| Formula | Space group | Case | Theory | Remark | Result |
|---|---|---|---|---|---|
| SrSiAs2O8 | - | (100) thin film, ca. 12 Å thick, in the ordered crystal's own setting, outermost O sites occupied by S | optB88-vdW | - | density of states within about 0.2 eV of the Fermi level 0.367 states/eV per atom |
| Sc5As4S | I4/m | (1 1 0) slab, 12.0 Å thick film | HSE06 | - | density of states within about 0.2 eV of the Fermi level 0.179 states/eV per atom |
| Mo8Cr | I4/mmm | - | HSEsol | - | density of states within about 0.2 eV of the Fermi level 0.441 states/eV per atom |
| MgY3N | R-3c | (10-10) slab, 5.9 Å thick film | HSE06 | - | density of states within about 0.2 eV of the Fermi level 0.667 states/eV per atom |
| Ta5Mo | C2/m | - | PBEsol | - | density of states within about 0.2 eV of the Fermi level 1.113 states/eV per atom; shear modulus (Hill average) 69.09 GPa; Young's modulus (Hill average) 187.4 GPa; Poisson's ratio (Hill average) 0.356; longitudinal speed of sound in a polycrystal 4.382 km/s; transverse speed of sound in a polycrystal 2.072 km/s |
| Nb4MoGe3 | I4/mcm | (1 0 1) slab, 4.5 Å thick film | PBEsol | - | density of states within about 0.2 eV of the Fermi level 0.756 states/eV per atom |
| TaCrB4 | P6/mmm | - | HSE06 | - | density of states within about 0.2 eV of the Fermi level 0.160 states/eV per atom; spin polarisation near the Fermi level 11.96 %; largest spin moment on one atom 2.582 μB |
| SrRhBi | P2_1/m | (0 1 0) slab, 6.8 Å thick film | HSEsol | - | density of states within about 0.2 eV of the Fermi level 0.654 states/eV per atom |
| Pd2B | Pnnm | (1 1 0) slab, 3.5 Å thick film | PBEsol | - | density of states within about 0.2 eV of the Fermi level 0.461 states/eV per atom |
| Y4SiGeS2 | I-4m2 | (1 0 0) slab, 14.1 Å thick film | optB88-vdW | - | density of states within about 0.2 eV of the Fermi level 0.214 states/eV per atom |
| La2ScTe2S2 | I4/mmm | (1 0 0) slab, 4.8 Å thick film | r²SCAN+D3(BJ)-ATM | - | density of states within about 0.2 eV of the Fermi level 0.783 states/eV per atom |
| Cr3Rh7 | C2/m | (110) surface, 14.4 Å film | vdW-DF-cx | not the ground state | density of states within about 0.2 eV of the Fermi level 1.147 states/eV per atom; spin polarisation near the Fermi level 31.76 %; largest spin moment on one atom 2.755 μB |
| Zr4InGeN2 | P-6m2 | (11-20) surface, 8.1 Å film | HSE06 | - | density of states within about 0.2 eV of the Fermi level 0.390 states/eV per atom |
| ScCuGe | P-62m | (10-10) slab, 5.6 Å thick film | vdW-DF | - | density of states within about 0.2 eV of the Fermi level 0.407 states/eV per atom |
| NiTi | Pnma | (010) surface, 8.1 Å film | HSEsol | - | density of states within about 0.2 eV of the Fermi level 0.709 states/eV per atom |
| ScAl2Si | I-4m2 | - | r2SCAN | - | density of states within about 0.2 eV of the Fermi level 0.321 states/eV per atom; mean Fermi velocity 6.740 10⁵ m/s |
| HfZr3NbN5 | Imm2 | (0 1 0) slab, 4.5 Å thick film | r2SCAN | - | density of states within about 0.2 eV of the Fermi level 0.479 states/eV per atom |
| NpTe | Fm-3m | (110) surface, 8.6 Å film | PBEsol | - | density of states within about 0.2 eV of the Fermi level 4.289 states/eV per atom; spin polarisation near the Fermi level 91.25 %; largest spin moment on one atom 4.051 μB |
| MgZn2P2 | - | (11-20) thin film, ca. 8 Å thick, in the ordered crystal's own setting, outermost Zn sites occupied by Cu | r2SCAN | - | density of states within about 0.2 eV of the Fermi level 0.372 states/eV per atom |
| ZnIr2Sn2 | P-3m1 | (0001) slab, 11.0 Å thick film | r2SCAN | - | density of states within about 0.2 eV of the Fermi level 0.368 states/eV per atom |
| SrNiAl2 | R3m | - | vdW-DF-cx | - | density of states within about 0.2 eV of the Fermi level 0.651 states/eV per atom; mean Fermi velocity 4.107 10⁵ m/s |
| CoPt2 | I4/mmm | (1 0 0) slab, 4.0 Å thick film | PBEsol | - | density of states within about 0.2 eV of the Fermi level 1.390 states/eV per atom; spin polarisation near the Fermi level -53.20 %; largest spin moment on one atom 2.074 μB |
| Au3Cu | I4/mmm | (1 0 0) slab, 5.9 Å thick film | HSE06 | doubtful | density of states within about 0.2 eV of the Fermi level 0.273 states/eV per atom |
| monoclinic NiCo2Se4 | C2/m | (001) surface, 5.3 Å film | PBEsol | - | density of states within about 0.2 eV of the Fermi level 1.044 states/eV per atom |
| Ti3Ir2Pd | P4/mmm | - | HSE06 | - | density of states within about 0.2 eV of the Fermi level 0.770 states/eV per atom |
| WPt3Ni | - | (010) thin film, ca. 14 Å thick, in the ordered crystal's own setting, outermost Pt sites occupied by Pd | HSE06 | - | density of states within about 0.2 eV of the Fermi level 0.545 states/eV per atom |
| SrCaAu2Zn2 | P-3m1 | - | r2SCAN | - | density of states within about 0.2 eV of the Fermi level 0.541 states/eV per atom |
| YGa6 | P4/nbm | (1 0 1) slab, 11.6 Å thick film | mBEEF | doubtful | density of states within about 0.2 eV of the Fermi level 0.296 states/eV per atom |
| Mg4Sc3Ag | P4/mmm | (1 1 0) slab, 9.8 Å thick film | LDA | - | density of states within about 0.2 eV of the Fermi level 1.137 states/eV per atom |
| V7W2Mo2 | C2/m | (1 0 0) slab, 5.4 Å thick film | r2SCAN | - | density of states within about 0.2 eV of the Fermi level 1.247 states/eV per atom |
| LaRu2SiAs | I4mm | (1 0 0) slab, 8.4 Å thick film | HSE06 | - | density of states within about 0.2 eV of the Fermi level 0.303 states/eV per atom |
| Ba2SrCa | R3m | (11-20) slab, 4.2 Å thick film | rev-vdW-DF2 | doubtful: the cells may differ in a second way, such as a distortion that only some of them made, so their differences needn't come from the stated change | density of states within about 0.2 eV of the Fermi level 1.619 states/eV per atom |